Calculated properties

| crystal | case | functional | remark | ground-state q_Bader(Ga) [e] | Ga Bader charge variation ΔQ with respect to the perfect lattice [e] |
|---|---|---|---|---|---|
| GaAs (gallium monoarsenide) | As vacancy, charge -1, atom: Ga with 4 As at 2.44 to 2.47 Å, 4.8 Å from the defect | r2SCAN meta-GGA | the vacancy's electrons may be shared out unevenly | 0.65 | -0.02 |